Simulation summary

With r2SCAN, we obtain for monoclinic ScTaNb2C4 in P2/m, #10 a single-crystal elastic constant C46 of 26.5 GPa.
Calculations on Ca3Au4P2 in C2/m with r2SCAN yield a single-crystal elastic constant C44 of 31.6 GPa, a single-crystal elastic constant C55 of 45.0 GPa, a single-crystal elastic constant C66 of 29.6 GPa, a single-crystal elastic constant C15 of -19.1 GPa, a single-crystal elastic constant C25 of -28.2 GPa and a single-crystal elastic constant C35 of -19.9 GPa.
Calculations on Sc6BTe5 in C2/m with r2SCAN yield a single-crystal elastic constant C44 of 38.9 GPa, a single-crystal elastic constant C55 of 42.8 GPa, a single-crystal elastic constant C66 of 34.1 GPa, a single-crystal elastic constant C15 of -4.2 GPa, a single-crystal elastic constant C25 of 1.9 GPa and a single-crystal elastic constant C35 of -0.3 GPa.
With r2SCAN, we obtain for orthorhombic KMnO4 in Pnma, #62 a single-crystal elastic constant C11 of 33.9 GPa, a single-crystal elastic constant C12 of 18.9 GPa, a single-crystal elastic constant C13 of 13.4 GPa, a single-crystal elastic constant C22 of 29.5 GPa, a single-crystal elastic constant C23 of 8.9 GPa and a single-crystal elastic constant C33 of 43.2 GPa.
Calculations on monoclinic Sr4Pt2Ga3 in C2/m, #12 with r2SCAN yield a single-crystal elastic constant C46 of -5.9 GPa.
With r²SCAN+rVV10, we obtain for tetragonal CuIn5Te8 in P-42m, #111 a single-crystal elastic constant C11 of 43.4 GPa, a single-crystal elastic constant C12 of 25.0 GPa, a single-crystal elastic constant C13 of 24.1 GPa, a single-crystal elastic constant C33 of 45.0 GPa, a single-crystal elastic constant C44 of 22.1 GPa and a single-crystal elastic constant C66 of 23.8 GPa.
With r2SCAN, we obtain for triclinic W3TeO12 in P1, #1 a single-crystal elastic constant C24 of 33.3 GPa, a single-crystal elastic constant C25 of 0.0 GPa, a single-crystal elastic constant C26 of 0.6 GPa, a single-crystal elastic constant C34 of 20.5 GPa, a single-crystal elastic constant C35 of -0.5 GPa and a single-crystal elastic constant C36 of 1.7 GPa.
Calculations on orthorhombic MnFeAl2 in Cmmm, #65 with r2SCAN yield a single-crystal elastic constant C11 of 283 GPa, a single-crystal elastic constant C12 of 85.9 GPa, a single-crystal elastic constant C13 of 9.0 GPa, a single-crystal elastic constant C22 of 165 GPa, a single-crystal elastic constant C23 of 83.3 GPa and a single-crystal elastic constant C33 of 276 GPa.
With r2SCAN, we obtain for K2Ce(PO4)2 in I41/amd a single-crystal elastic constant C11 of 145 GPa, a single-crystal elastic constant C12 of 47.3 GPa, a single-crystal elastic constant C13 of 48.4 GPa, a single-crystal elastic constant C33 of 99.6 GPa, a single-crystal elastic constant C44 of 13.4 GPa and a single-crystal elastic constant C66 of 19.7 GPa.
Calculations on rhombohedral HfSn(BO3)2 in R-3, #148 with r2SCAN yield a single-crystal elastic constant C15 of -8.0 GPa.
With r2SCAN, we obtain for orthorhombic WCrIr2 in Pmm2, #25 a single-crystal elastic constant C11 of 612 GPa, a single-crystal elastic constant C12 of 145 GPa, a single-crystal elastic constant C13 of 159 GPa, a single-crystal elastic constant C22 of 543 GPa, a single-crystal elastic constant C23 of 181 GPa and a single-crystal elastic constant C33 of 539 GPa.
With r2SCAN, we obtain for cubic Co3NiSi8 in Pm-3m, #221 a single-crystal elastic constant C11 of 269 GPa, a single-crystal elastic constant C12 of 157 GPa and a single-crystal elastic constant C44 of 115 GPa.
With r2SCAN, we obtain for monoclinic MgBeS2 in Cm, #8 a single-crystal elastic constant C46 of 10.1 GPa.
With r2SCAN, we obtain for Ca2LaGa4 in Immm a single-crystal elastic constant C11 of 125 GPa, a single-crystal elastic constant C12 of 22.9 GPa, a single-crystal elastic constant C13 of 27.4 GPa, a single-crystal elastic constant C22 of 75.6 GPa, a single-crystal elastic constant C23 of 36.4 GPa and a single-crystal elastic constant C33 of 92.9 GPa.
With r2SCAN, we obtain for monoclinic Sr3Cu2Sn4 in C2/m, #12 a single-crystal elastic constant C11 of 70.2 GPa, a single-crystal elastic constant C12 of 27.5 GPa, a single-crystal elastic constant C13 of 31.2 GPa, a single-crystal elastic constant C22 of 107 GPa, a single-crystal elastic constant C23 of 32.3 GPa and a single-crystal elastic constant C33 of 77.8 GPa.
With r2SCAN, we obtain for rhombohedral Sc4PdZnGa2 in R-3m, #166 a single-crystal elastic constant C11 of 168 GPa, a single-crystal elastic constant C12 of 62.3 GPa, a single-crystal elastic constant C13 of 48.9 GPa, a single-crystal elastic constant C33 of 183 GPa, a single-crystal elastic constant C44 of 41.1 GPa and a single-crystal elastic constant C14 of -17.3 GPa.
Calculations on monoclinic Ba6GeO2 in C2/m, #12 with r²SCAN+rVV10 (remark: elastically unstable) yield a single-crystal elastic constant C11 of 33.3 GPa, a single-crystal elastic constant C12 of 13.2 GPa, a single-crystal elastic constant C13 of 5.7 GPa, a single-crystal elastic constant C22 of 42.1 GPa, a single-crystal elastic constant C23 of 1.1 GPa and a single-crystal elastic constant C33 of 15.5 GPa.
With r2SCAN, we obtain for tetragonal NiCuZn2 in P4/mmm, #123 a single-crystal elastic constant C11 of 207 GPa, a single-crystal elastic constant C12 of 96.8 GPa, a single-crystal elastic constant C13 of 144 GPa, a single-crystal elastic constant C33 of 157 GPa, a single-crystal elastic constant C44 of 101 GPa and a single-crystal elastic constant C66 of 52.3 GPa.
With r2SCAN, we obtain for hexagonal Y3Mg3CuAuAl in P-6, #174 a single-crystal elastic constant C11 of 101 GPa, a single-crystal elastic constant C12 of 37.4 GPa, a single-crystal elastic constant C13 of 57.2 GPa, a single-crystal elastic constant C33 of 88.0 GPa and a single-crystal elastic constant C44 of 58.1 GPa.
With r2SCAN, we obtain for cubic Hf4Ir7Si6 in Im-3m, #229 a single-crystal elastic constant C11 of 368 GPa, a single-crystal elastic constant C12 of 169 GPa and a single-crystal elastic constant C44 of 130 GPa.
Calculations on orthorhombic CaLa3Te4 in Cmmm, #65 with r²SCAN+rVV10 yield a single-crystal elastic constant C44 of 14.4 GPa, a single-crystal elastic constant C55 of 64.0 GPa and a single-crystal elastic constant C66 of 14.2 GPa.
Calculations on triclinic C6H8Li2O4 in P-1, #2 with r²SCAN+rVV10 yield a single-crystal elastic constant C44 of 7.7 GPa, a single-crystal elastic constant C55 of 4.5 GPa, a single-crystal elastic constant C66 of 13.6 GPa, a single-crystal elastic constant C14 of 0.3 GPa, a single-crystal elastic constant C15 of -1.0 GPa and a single-crystal elastic constant C16 of 0.1 GPa.
Calculations on monoclinic FeRh8Pt2 in C2/m, #12 with r2SCAN yield a single-crystal elastic constant C46 of -2.0 GPa.
With r2SCAN, we obtain for monoclinic La3Cu4In2 in C2/m, #12 a single-crystal elastic constant C11 of 76.4 GPa, a single-crystal elastic constant C12 of 61.2 GPa, a single-crystal elastic constant C13 of 49.4 GPa, a single-crystal elastic constant C22 of 108 GPa, a single-crystal elastic constant C23 of 51.9 GPa and a single-crystal elastic constant C33 of 90.4 GPa.